Simulation summary

hybrid DFT (HSE06) gives lanarkite (O5Pb2S) a calculated band gap of 4.44 eV.
r2SCAN+rVV10 gives the (101) face of Cd5Se8Tl2 (I-4m2) (remark: may be polar) a surface energy of 0.56 J/m².
r2SCAN+U predicts that CdCoP2O7 (C2) has a formation energy of -2.18 eV per atom.
DFT (PBEsol) predicts that the (0001) face of CCr2Ga MAX phase has a surface energy of 2.51 J/m².
DFT (r2SCAN) predicts that CoGaLa2O6 (R-3) (remark: without LO-TO splitting) has a highest zone-center phonon of 720 cm⁻¹.
DFT (r2SCAN) gives ScMn6Si6 (P6/mmm) a bulk modulus of 164 GPa.
r2SCAN+rVV10 gives the (13-1) face of Cu2Se2SnTe2Zn (C2) a surface energy of 0.53 J/m².
phonons alone in r2SCAN, at 300 K gives HoIn2 (Cmmm) a mean free path of electrons at 300 K in r2SCAN of 8.6 nm.
hybrid DFT (HSE06) gives CuGd4LiO8 (Cmmm) a calculated band gap of 1.94 eV.
DFT (r2SCAN) gives Zr3TiN4 (R-3m) a phonon-limited resistivity at 300 K of 21.3 μΩ cm.
DFT (r2SCAN) predicts that B3InO6 (Ibam) has a volume of 9.2 Å³ per atom.
DFT (r2SCAN) gives AlAsSZn (Pmm2) a density of 3.90 g/cm³ and a cohesive energy of 3.48 eV/atom.
Ziman's formula (on r2SCAN's electron-phonon coupling, with PBEsol's spin-orbit correction) predicts that Pt2S3 (R-3m) has a rise of the phonon-limited resistivity with temperature at 300 K in r2SCAN, with any correction for spin-orbit coupling of 0.369 % per K.
hybrid DFT (HSE06) gives GaLiO2 (Pna2_1) a magnetic moment of 0.00 μB per atom.
Boltzmann equation in the hybrid HSE06 predicts that In2Te6Zn3 (C2) (temperature: 300) has a mean lattice thermal conductivity in HSE06 at 300 K of 3.8 W/(m K), a lattice thermal conductivity in its worst direction at 300 K by the Boltzmann equation in HSE06 of 3.71 W/(m K), a ratio of the best direction's lattice thermal conductivity to the worst's at 300 K by the Boltzmann equation in HSE06 of 1.07, a mean width of the phonons, as a share of their frequency, at 300 K by the Boltzmann equation in HSE06 of 1.19 % and a share of the lattice thermal conductivity that is tunnelling between modes at 300 K by the Boltzmann equation in HSE06 of 1.69 %.
r2SCAN+rVV10 predicts that the (11-22) face of Sb3Sc3Zr2 (P6_3/mcm) has a work function of 3.61 eV.